First-principles data

TiVCN (R3m), under an applied pressure of 2.5 GPa by GFN1-xTB (tight binding) → atomic volume 9 Å^3/atom
AuInSn (P42/mmc) by PBEsol → compression modulus 74 GPa
Cs2CdZn2O4 (C2/m) by MACE-MPA-0+D3(BJ) (machine-learned potential) → elastic Debye temperature θD 201.8 K
SrThCl6 (R-3) by r2SCAN+D4 → E_form -2.7 eV per atom
Ni3In2Ge (P6/mmm), -0.8% biaxial strain in the (11-20) plane by r2SCAN (remark: without LO-TO splitting) → highest optical phonon frequency at Γ 306 cm-1
CrNa₃H₆ (R3̄) by r2SCAN → electron effective mass 0.89 m0
Al₃Cd₂Sr (P6/mmm) by PET-OMAD-S (machine-learned potential) (remark: without LO-TO splitting) → highest optical phonon frequency at Γ 302 cm-1
SeF₆ (Im3̄m), under an applied pressure of 8 GPa by HSE06+D3 (remark: without LO-TO splitting) → highest optical phonon frequency at Γ 801 cm-1